Pd_i in zircon-type ZrSiO4 was studied in r²SCAN with HSE06 band edges (remark: a lower state may be missing; less sure for a partly filled d or f shell; a charge may not be stable; the carriers may be the host's own; the host's gap may be too narrow), where its trap level Et − Ev (−2/−3) equals 6.37 eV and its trap depth Ec − Et (−2/−3) equals 0.07 eV.
The band of the O-H stretch of OH bonded to two Zr (one mode per cell) at the reacting site after the step O-H* + HfCl4 → O-HfCl3* + HCl on hydroxylated m-ZrO2(001) with 7.5 bridging OH/nm² (1.1 nm² surface cell) was studied in rev-vdW-DF2 (remark: such values missed their lab check in r2SCAN+rVV10; the product may have lower forms), where its harmonic frequency ω equals 3686 cm⁻¹.
Within r²SCAN on r²SCAN+rVV10 geometries, a C atom (bonded to F, and to 2 Si and 2 Ti of the surface) of intact adsorbed CF on bare C54-phase TiSi2(001) (surface concentration Γ = 0.64 nm⁻²) (remark: the thin slab distorts; the surface is metastable, as it has a lower form; at best metastable, as a reacted form is lower) is found to have a Bader atomic charge q(C) in the electronic ground state of -1.29 e, a QTAIM charge of C in the presence of the core hole, including the hole's charge of -1.28 e and a gain in QTAIM electron population of the adsorbate due to the core hole (exaggerates the charge transfer) of 0.72.
cubic SrTiO3 (Pm-3m) with Hf on 12.5% of the Ti sites (2.1×10²¹ cm⁻³) (periodic array of neutral dopants, at the undoped r2SCAN lattice, no spin-orbit coupling) was studied in HSE06 on r²SCAN geometries (remark: not checked against measurements; forms that distort the whole host were lower), where its number of delocalized host-band carriers per dopant atom equals 0.00 and its computed Eg between filled and empty bands (doped supercell, sampled k-points) equals 3.423 eV.
Within PBEsol ΔSCF on HSE06 geometries, an O atom (bonded to 1 H at 0.98 Å and 2 Al at 1.77 to 1.81 Å; bonded to the added H; 4.9 Å into the amorphous Al2O3 from the interface at the Ga face (0001) of Al0.25Ga0.75N) at interstitial H (charge +1; 4.9 Å into the amorphous Al2O3 from the interface at the N face (000-1) of Al0.25Ga0.75N) in a stack of Al2O3/Al0.25Ga0.75N(0001) interface (remark: atoms' shifts narrowly missed their lab check; one small model of the interface; the glass has partly ordered) is found to have a ΔBE(O 1s) vs. the interior mean of defect-free amorphous Al2O3 of 1.64 eV, an initial-state component of the O 1s binding-energy shift, referenced to the average peak position inside the pristine a-Al2O3 of 1.07 eV and a final-state relaxation component of the oxygen 1s photoemission shift from the average line inside the amorphous Al2O3 before the defect is introduced of 0.57 eV.
outward diffusion of C at the TiN(100) surface (1.4 carbon atoms per square nanometer, reaching the best surface site from the best buried site no deeper than 2.15 Å) was studied in BEEF-vdW on rescaled rev-vdW-DF2 geometries (remark: not checked against measurements; a host atom moved far off its site), where its overall energy barrier without zero-point correction equals 0.85 eV.
A Ga atom (bonded to 4 O; 3.92 Å from the defect) at an O vacancy (charge 0; the missing O was bonded to 3 In; nearest metals In at 1.6 Å, In at 2.2 Å, In at 2.6 Å, In at 2.8 Å and Ga at 3.0 Å) in a-InGaO (In:Ga = 3:1) was studied in DFT (r2SCAN) (remark: such values missed their lab check; a learned potential made the glass), where its gallium-71 quadrupolar coupling C_Q equals 11.4 MHz and its EFG asymmetry parameter η equals 0.68.
the decomposition of chemisorbed or physisorbed Hf(NH3)I to surface-bound Hf(NH2)I and H on Hf/N-terminated HfN(100) was studied in RPBE//rev-vdW-DF2 (remark: the barrier may be too low, as DFT didn't follow the whole path), where its activation energy (Ea) relative to the adsorbed reactant state equals 0.48 eV.
Within B3LYP-D4/C-PCM, the second intermediate in the aqueous cleavage of the Si-N bond of SiF3-NHSi(NH2)3 (a cluster model of silicon nitride) by HF with H3O⁺ (3 further explicit waters, etchant at 1 mol/L, its parts already together, associative path; at this point: adduct) is found to have a Si-N bond distance (bond to the leaving group) of 1.925 Å.
The (Mn_Ga–Li_Ga) defect complex in gallium nitride (charge +1, spin 1/2, about Cs symmetry, nucleus: Ga with 4 N at 1.92 to 2.03 Å, 3.2 Å from the atom with the most spin, mean of 2 alike) was studied in PBEsol on HSE06 geometries (remark: the ground state is unsure; may not be the lowest state of this charge; may be spin-contaminated; the isotropic part lacks core polarization), where its gallium-69 contact hyperfine constant equals 58.4 MHz and its dipolar hyperfine coupling T(⁶⁹Ga) (A∥ = A_iso + 2T) equals 5.16 MHz.
An F atom (bonded to 2 Zn of the surface) of reacted MoF6 (split into F5MoO (with O from the slab, on Zn) and F (on Zn)) on wurtzite ZnO(10-10) fluorinated to 11.9 F/nm² (surface concentration Γ = 0.75 nm⁻²) was studied in PBEsol ΔSCF on r²SCAN+rVV10 geometries (remark: not checked against measurements; the surface is metastable, as it has a lower form; other products may be lower), where its ΔBE(F 1s) vs. F bonded to Mo in MoF6(g) equals -1.43 eV.
An O atom (bonded to 2 In and 2 Zn; 2.91 Å from the defect) at an O vacancy holding one H (charge -1; as H on metal; the missing O was bonded to 3 In and 1 Zn; nearest metals Zn at 1.8 Å, In at 1.9 Å, Zn at 2.0 Å, In at 2.8 Å and In at 3.7 Å) in a-InZnO (In:Zn = 1:3) was studied in LAK on r²SCAN geometries (remark: such values missed their lab check; a learned potential made the glass; it may ionize in a larger cell; metals trap two of the electrons, and in HSE06 such forms are almost never as stable as charge +1; includes a lasting rearrangement of the glass; the sign means little, as η is near 1), where its ¹⁷O quadrupolar coupling constant C_Q equals 2.40 MHz.
Within DFT (r2SCAN), an O atom (bonded to 3 Ga; 3.13 Å from the defect) at an O vacancy (charge 0; the missing O was bonded to 1 In, 2 Ga and 1 Zn; nearest metals In at 1.6 Å, Ga at 1.7 Å, Ga at 2.3 Å, Zn at 2.8 Å and Ga at 3.4 Å) in amorphous In-Ga-Zn oxide (In:Ga:Zn = 2:3:1) (remark: such values missed their lab check; a learned potential made the glass) is found to have a ¹⁷O quadrupolar coupling constant C_Q of 6.28 MHz and an EFG asymmetry parameter η of 0.25.
An O atom (bonded to 2 Ga and 1 Zn; 3.52 Å from the defect) at interstitial H (charge +1; as a hydroxyl; nearest metals Ga at 2.4 Å, Zn at 2.5 Å, Ga at 2.8 Å, Zn at 2.9 Å and Ga at 3.1 Å) in amorphous In-Ga-Zn oxide (In:Ga:Zn = 3:2:1) was studied in HSE06 on r²SCAN geometries (remark: such values missed their lab check; a learned potential made the glass), where its ¹⁷O quadrupolar coupling constant C_Q equals 5.91 MHz.
Mg on Al's site next to a vacancy of Al in wurtzite AlN (space group P63mc) (net spin 1 μB at charge +1 and 2 μB at charge 0, in a metastable form at charge 0) was studied in DFT (r2SCAN) (remark: one charge is never the lowest (negative U); the same atoms are lower as another defect; the spin is unsure; may be a broken-symmetry spin state; one charge would lose its carrier to a band; this method missed its lab check), where its trap level Et − Ev (+1/0) equals -0.06 eV and its trap depth Ec − Et (+1/0) equals 4.97 eV.
Within HISS + one-dimensional multiphonon theory with HSE06 coupling, the (H_i–Al_Si) defect complex in β-silicon nitride (N↑ − N↓ equivalent to 1 μB at q = -1 and 0 μB at q = -2) (remark: one charge is never the lowest (negative U); it has rearranged away from the named sites; the pair isn't bound at some charges; one vibration describes it poorly; other routes probably dominate; depends on where the coupling is taken; such values missed their lab check badly, and real capture can be far faster) is found to have a direct multiphonon hole capture cross-section at 300 K, charge state -2 of 1.7e-16 cm².